First-principles data

We ran SG4 on Pd3Se4 (C2/m) (remark: doubtful: it includes the strain energy of another functional's geometry) and found that its formation energy from the elements is -0.31 eV atom⁻¹. We ran r2SCAN meta-GGA on a Si_Ga center in monoclinic Au5Ga2Ge2 (#12) (site fraction 1/6) and found that its lattice constant a is 12.83 Å, its length of lattice vector b is 3.982 Å, its c-axis lattice parameter is 8.525 Å, its avg. dopant–NN distance (10 neighbors) is 2.862 Å and its per-atom volume change ΔV/V_0 is 0.667 %. We ran DFT (PBEsol) on a neutral V_Zn center in orthorhombic Mg3ZnO4 (#44) (32 atoms/cell) (remark: doubtful: the moment doesn't fit the electron count, so bands are partly filled on this k-mesh) and found that its cell spin magnetic moment is 1.852 μB and its maximum atom-resolved spin moment is 0.243 μB. When In3GaScAlP6 (C2) is calculated with MS0, the cell volume per atom is 24.1 Å³/atom. We ran DFT (PBEsol) on rhombohedral K3Ag3As2 (#166) and found that its incompressibility is 27 GPa. We ran PBE0 on Bi substituting for Sb (next to 4 Ga) in GaAlAsSb (P3m1) (1 in 9) and found that its theoretical energy of the lowest unoccupied state relative to the highest occupied state is 0.957 eV. We ran DFT-LDA on the (100) surface plane of tetragonal TaGeSb (#129) (t_film = 11.1 Å) and found that its work function Φ is 4.63 eV. When the (100) surface plane of tetragonal MgYSc (#129) (t_film = 5.0 Å) is calculated with DFT (PBEsol), the surface formation energy is 1.17 J/m^2. We ran r2SCAN+D3(BJ)-ATM+SOC on the (100) surface of ThIrSi3 (I4mm) (4.2 Å film) and found that its work function Φ is 4.43 eV. When the (110) surface plane of tetragonal Sc5PdNi4 (#123) (t_film = 4.5 Å) is calculated with AM05, the D(E) averaged from about 0.2 eV below to about 0.2 eV above E_F is 0.728 states/eV per atom. We ran r2SCAN meta-GGA on Ge substituting for P in CsNaPH (P3m1) (11.1% Ge) (remark: doubtful) and found that its mean dopant–nearest-neighbour distance is 1.615 Å. When the (010) surface plane of orthorhombic AgInHfS3 (#63) (t_film = 15.0 Å) is calculated with rMS-RPBEl, the ionization potential (IP) is 4.80 eV. When the (110) surface of Sc3Pd2 (P4/mmm) (4.6 Å film) is calculated with r2SCAN meta-GGA, the work function Φ is 3.23 eV. We ran SG4 on a neutral Sb_i center in triclinic In3Ga3P4Sb2 (#1) (36 atoms per supercell, pure elements as reference) (remark: doubtful: it includes the strain energy of another functional's geometry) and found that its formation energy is 1.21 eV. We ran HSE06 hybrid DFT on the (001) surface plane of tetragonal La5SiTe4 (#87) (t_film = 12.7 Å) and found that its D(E) averaged from about 0.2 eV below to about 0.2 eV above E_F is 0.426 states/eV per atom. We ran r2SCAN+SOC on the (101) surface of Ag4CuZn5 (P4/mmm) (11.5 Å film) and found that its theoretical energy band gap is 0.00 eV.